Computed values

VFeNiZn3 (I4/mmm) was studied in DFT-LDA (remark: doubtful: it includes the strain energy of another functional's geometry), where its excess enthalpy over a mechanical mixture of P4/mmm VNi₂Zn₃ and P4/mmm VFe₂Zn₃ equals 69.02 meV per atom.
YRu₆P₄ (P6̄m2) was studied in BLYP (remark: doubtful: the average over energy may be far from the value at the Fermi level itself, and can even change the other way), where its density of states N(E) averaged over approximately E_F ± 0.4 eV equals 0.479 states/eV per atom.